* β-phase Si3N4 (0001) surface with areal densities of 6.0 NH2/nm² and 6.0 NH/nm², band of the antisymmetric N-H stretch of hydrogen-bonded NH2 bonded to Hf and Si (one mode per cell) at the reacting site before the step N-HfCl3* + N2H4 → N-HfCl2(NHNH2)* + HCl (earlier: HfCl4 binds at N-H and loses Cl as HCl), 1.5 nm² cell: r2SCAN+rVV10 average length of the bonds undergoing the stretching vibration 1.019 Å, bond-parallel Cartesian force constant k_∥ between the two bonded atoms 38.7 eV/Å², H···N hydrogen bond distance 2.11 Å